Simulation summary

[ωB97X-D3(BJ)] reactant complex of the gas-phase ligand exchange Al(CH3CH(CH3)O)(CH3)2 + Zn(C2H5)2 → Al(C2H5)(CH3)2 + Zn(CH3CH(CH3)O)(C2H5), 2S+1 = 1: entropy change from the isolated reactants at 298 K and 1 bar = -211.3 J/(mol K), Al–C bond length (additional bond between the reactants) = 2.68 angstrom, Mayer bond order of the extra aluminum–carbon bond connecting the two reactant fragments = 0.19, sum of Hirshfeld charges on the atoms of the first reactant = 0.03 e
[ωB97X-D3(BJ)] the reactant complex of the gas-phase ligand exchange SiBr4 + AlCl3 → SiBr3Cl + AlBrCl2, singlet: entropy change from the isolated reactants at 298 K and 1 bar = -145.1 J/(mol K), sum of Hirshfeld charges on the atoms of the first reactant = 0.28 e
[ωB97X-D3(BJ)] post-reactive complex for WCl5 + Si(NH2)3 → WCl4 + SiCl(NH2)3 (gas phase), triplet; second reactant: a molecular model of a K centre, which is a threefold Si with an unpaired electron; surface modeled: silicon nitride: entropy change from the isolated reactants at 298 K and 1 bar = -180.2 J/(mol K), W–N bond length (additional bond between the reactants) = 2.27 angstrom, Mayer bond order of the extra tungsten–nitrogen bond connecting the two reactant fragments = 0.45, sum of Hirshfeld charges on the atoms of the first reactant = -0.35 e, net spin population (α − β) on the first reactant moiety = 1.94
[ωB97X-D3(BJ)] the product complex of the gas-phase abstraction MoBr4 + H → MoBr3 + HBr, quartet: entropy change from the isolated reactants at 298 K and 1 bar = -62.6 J/(mol K), sum of Hirshfeld charges on the atoms of the first reactant = -0.13 e, net spin population (α − β) on the first reactant moiety = 2.99